compound, system, method, remark, lower limit of log10 of the uptake rate on Ru(0001) over that on dried SiO2 (150 °C), lower limit of log10 of the uptake rate on Ru(0001) over that on dried SiO2 (250 °C), lower limit of log10 of the uptake rate on Ru(0001) over that on dried SiO2 (350 °C), upper limit of log10 of the uptake rate on Ru(0001) over that on dried SiO2 (150 °C), upper limit of log10 of the uptake rate on Ru(0001) over that on dried SiO2 (250 °C), upper limit of log10 of the uptake rate on Ru(0001) over that on dried SiO2 (350 °C)
"bare Ru(0001) versus dried amorphous SiO2, with strained, exposed Si and 1.4 free OH per nm²", "initial uptake of RuO4 with no inhibitor, p_precursor = 10 Pa", transition-state theory on r2SCAN+rVV10 (no better than guessing on published processes), "this method missed its lab check on sticking probabilities; first steps on ideal surfaces, not a film's selectivity; one patch of a glass that a learned potential made; the limits are for a further step that takes 1 s or no time; the slab has a lower form; this approach missed its lab check on selectivity; uptake on Ru(0001) may be too high; uptake on dried SiO2 may be too high", 0.0, 0.0, 0.0, 6.1, 8.2, 9.6